Simulation summary

formula & symmetry & case & method & remark & specific surface energy [J m-2] \\
\hline
CeHfN2 & P4/mmm & (110) surface, 9.5 Å film & DFT (PBEsol) & - & 0.98 \\
MgAg$_2$(001) slab & Cmcm, No. 63 & 11.9 Å thick & DFT (PBEsol) & - & 0.93 \\
příbramite (CuSbSe2) & Pnma & (010) surface, 6.1 Å film & DFT (PBE) & - & 0.24 \\
orthorhombic Cu2GeSe3 & Imm2 & (100) surface, 8.0 Å film & PET-OMAD-S (machine-learned potential) & - & 0.33 \\
In$_2$GaAs$_3$(100) slab & Imm2, No. 44 & 6.3 Å thick & DFT (PBEsol) & - & 0.61 \\
Hf$_2$ZrCN$_2$(010) slab & Imm2, No. 44 & 9.2 Å thick & WC & doubtful: it includes the strain energy of another functional's geometry & 1.82 \\
YAlSi(100) slab & Cmcm, No. 63 & 4.0 Å thick & DFT (PBEsol) & - & 1.42 \\
chromium tetraboride(110) slab & Immm, No. 71 & 9.6 Å thick & DFT (LDA) & doubtful & 2.81 \\
Nb$_2$CN(100) slab & C2/m, No. 12 & 20.0 Å thick & r2SCAN+rVV10 & doubtful: it includes the strain energy of another functional's geometry & 1.69 \\
C54 titanium disilicide(100) slab & - & 6.0 Å thick & DFT (PBEsol) & - & 2.38 \\
YTaC$_2$(11$\bar{2}$0) slab & R$\bar{3}$m, No. 166 & 8.1 Å thick & PET-OMat-S (machine-learned potential) & - & 2.35 \\
rhombohedral perovskite cesium germanium tribromide(11$\bar{2}$0) slab & - & 8.0 Å thick & PBE+D3 & doubtful: it includes the strain energy of another functional's geometry & 0.19 \\